Calculated properties

* monoclinic ZrO2 in P21/c, no. 14, gallium–lanthanum defect pair (Ga_Zr–La_Zr), charge -1, spin 1/2, about C1 symmetry, nucleus: Zr with 7 O at 2.03 to 2.37 Å, 2.14 Å from the atom with the most spin: r²SCAN on HSE06 geometries (remark: this charge is never the stable one; the isotropic part lacks core polarization; in a test radical the isotropic part was over 25% off the all-electron value) b(⁹¹Zr) (axial hf coupling, A∥ = a + 2b) -0.63 MHz